Computed values

HSE06 hybrid DFT gives P substituting for Ge or Si at the NiSi$_{0.5}$Ge$_{0.5}$(010)/Si$_{0.5}$Ge$_{0.5}$(001) interface (areal density 1.62 × 10¹⁴ cm⁻²) (remark: an idealized interface; the same calculation in r2SCAN failed its lab check) an energy relative to the main interface site (in place of Ge, in the interior of Si0.5Ge0.5) of 1.07 eV, an energy relative to the main interface site (in place of Si, in the third atomic layer of Si0.5Ge0.5) of 0.46 eV, an energy relative to the main interface site (in place of Ge, in the second atomic layer of NiSi0.5Ge0.5) of 0.00 eV and an energy relative to the main interface site (in place of Ge, in the interior of NiSi0.5Ge0.5) of 0.32 eV.
r2SCAN meta-GGA gives the Si$_3$Ge/a-Si$_2$Ta$_2$O$_9$ interface (remark: a learned potential made the glass; this method failed its lab check) an insulator density of 4.570 g/cm³ and an insulator's optical permittivity of 2.940.
r²SCAN+rVV10 gives Cu3Au(111) on Mo2N(001) (anti-anatase structure) a work of separation of 2.93 J/m², a work of adhesion (at most twice the metal's surface energy) of 2.93 J/m² and a spacing of 2.32 Å.
r²SCAN+rVV10 gives P213 CoSi(110) on Cc Cu2GeSe3(010) a shortest distance across of 2.25 Å and an interface dipole of 0.36 eV.
r²SCAN+rVV10 predicts that Pm-3m TiIr3(110) on P-3m1 Ge2Sb2Te5(0001) (remark: this method failed a lab check: work of separation) has a work of separation of 2.05 J/m².
r²SCAN+rVV10 gives Sb(0001)/HfSiO$_4$(101) (remark: this method failed a lab check: a work of adhesion's change between two substrates) a work of separation of 0.46 J/m², a work of adhesion (at most twice the metal's surface energy) of 0.46 J/m² and a contact angle of 57 degrees.
HSE06 with spin–orbit coupling predicts that a Si$_{1-x}$Ge$_x$ (x = 0.9375)/Si$_{1-x}$Ge$_x$ (x = 0.8125) heterostructure on a (001) Ge substrate has an electron barrier from the first layer into the second of -0.012 eV, a hole barrier from the first layer into the second of 0.075 eV, a computed first layer's gap of 0.760 eV and a computed second layer's gap of 0.824 eV.
r²SCAN+rVV10 gives I4/mmm Ba4Sb2O(001) on R-3c NdAlO3(01-12) a shortest distance across of 2.38 Å.
r²SCAN+rVV10 predicts that Pm-3m HoTl(110) on P-3m1 Ag2F(01-11) has a work of separation of 2.59 J/m², a shortest distance across of 2.11 Å and a contact potential of -0.79 eV.
r²SCAN+rVV10 gives Pnma NiGe(011) on P63mc CdS(10-10) (remark: this method failed a lab check: work of separation) a work of separation of 0.82 J/m².
r²SCAN+rVV10 gives the BiOCl(001) [P4/nmm]/W(100) [Im$\bar{3}$m] interface (remark: carriers leaked into the film; this method missed its lab check) an electronic permittivity of the film along the normal of 4.84.
HSE06 with spin–orbit coupling gives an InP/Al$_{0.5625}$Ga$_{0.4375}$P$_{0.1875}$Sb$_{0.8125}$ heterostructure on a (001) InP substrate an electron barrier from the first layer into the second of 0.663 eV, a hole barrier from the first layer into the second of -0.864 eV, a computed first layer's gap of 1.384 eV and a computed second layer's gap of 1.183 eV.